First-principles data

r2SCAN predicts that F1 La2 O5 Sb1 (space group P2_1/c) has an effective mass of electrons of 1.20 m0.
r2SCAN+rVV10 gives Br3 H1 Y1 (space group P2/c) an effective mass of electrons of 2.70 m0.
r2SCAN gives Al1 Ir1 La1 O6 (space group P-31c) an effective mass of electrons of 3.40 m0.
r2SCAN+rVV10 gives K1 Mn1 Rb1 S1 Se2 (space group C2/m) an effective mass of electrons of 4.00 m0.
r2SCAN+rVV10 predicts that C12H9AuCl3N3 (space group P-1) has an effective mass of electrons of 1.30 m0.
r2SCAN gives Cu2MnSiS4 (space group I-42m) an effective mass of electrons of 5.30 m0.
r2SCAN+rVV10 predicts that KAgPuS3 (space group Cmcm) has an effective mass of electrons of 7.10 m0.
r2SCAN gives Ca2 H6 Ru1 (space group Fm-3m) an effective mass of electrons of 0.72 m0.
r2SCAN predicts that Ca1 Cr2 O8 Pb1 (space group P-3m1) has an effective mass of electrons of 1.80 m0.
r2SCAN+U predicts that orthorhombic Ni3(AsO4)2 has an effective mass of electrons of 0.39 m0.
r2SCAN+U gives Li1 Mn3 O10 Ti2 (space group P1) an effective mass of electrons of 12.00 m0.
r2SCAN+rVV10 predicts that Se2 Sn1 (space group I-42d) has an effective mass of electrons of 0.24 m0. When Se2 Sn1 (P-3m1) is measured, the electron mass is 0.4 m_e (single crystal, effective mass, n-type, uncertainty 0.2).
r2SCAN predicts that Ga2 Hf1 Mg1 O6 (space group R3) has an effective mass of electrons of 0.39 m0.
r2SCAN gives Cs2Pb(SO4)2 (space group R-3m) an effective mass of electrons of 1.30 m0.
r2SCAN gives In1 Nb1 O4 (space group C2/m) an effective mass of electrons of 2.50 m0.
r2SCAN predicts that SrBON (space group P21/c) has an effective mass of electrons of 0.65 m0.
r2SCAN gives H1 O6 P1 Rb1 V1 (space group Pbca) an effective mass of electrons of 5.00 m0.
r2SCAN+rVV10 predicts that BNH2F2 (space group Cmc21) has an effective mass of electrons of 0.62 m0.
r2SCAN+rVV10 gives Ge1 Se2 Sr1 (space group Pmn2_1) an effective mass of electrons of 0.48 m0.
r2SCAN gives SrPb2Br6·5H2O (space group C2/c) an effective mass of electrons of 1.60 m0.
r2SCAN+rVV10 predicts that Cd3 S2 Te1 (space group Fdd2) has an effective mass of electrons of 0.13 m0.
r2SCAN+rVV10 predicts that Au1 Ge1 Rb1 Se3 (space group C2/m) has an effective mass of electrons of 0.45 m0.
r2SCAN+rVV10 gives B1 Cd1 F4 I1 (space group C2/m) an effective mass of electrons of 0.59 m0.
r2SCAN predicts that Ga3 Mo4 S24 V8 (space group P1) has an effective mass of electrons of 29.00 m0.